Simulation summary

Within r2SCAN+rVV10, MoSn2S4Se2 (space group C2/m, no. 12) is found to have a heat of formation of -0.5 eV per atom. Nb5S2 (space group I4/mmm) was studied in vdW-DF-C09, where its theoretical energy gap equals 0.0 eV. Within HSE06, Al5PSb4 (space group R3m, no. 160) (+1% biaxial strain in the (0001) plane) is found to have a V/N of 28 A^3/atom. Within HSE06, CrPt2Cd (space group P4/mmm, no. 123) is found to have a theoretical energy gap of 0.0 eV. C8H18N2O4 (space group C2/m) (at 4 GPa) was studied in mTASK (remark: doubtful), where its hole effective mass (harmonic mean over directions) equals 4.066 mₑ. Within MS0, CuNiO2 (space group R-3m, no. 166) is found to have a magnetic moment per atom of 0.2 μ_B/atom. Within PBEsol, MnFe2Ni8 (space group C2/m, no. 12) (+3.6% uniaxial strain along [100], other dimensions held) is found to have a theoretical energy gap of 0.0 eV. Within r2SCAN, BaSr2CaTe4 (space group P2/m, no. 10) is found to have a heat of formation of -2.0 eV per atom. Xe (space group P63/mmc) was studied in HSE06+D3, where its B0 equals 2 GPa. Experiment gives it a bulk modulus of 4.3 GPa (hcp). Within r2SCAN+rVV10, Ge3Si6C5 (space group R3m) (at 2 GPa) is found to have a DOS within ~0.4 eV of EF of 0.230 states/eV per atom. Within PBEsol, Tl3GaAlSb5 (space group Imm2) is found to have a heat of formation of 0.1 eV per atom. Ga3Al2As5 (space group I-4m2, no. 119) was studied in PBEsol, where its effective mass of electrons equals 0.06 mₑ.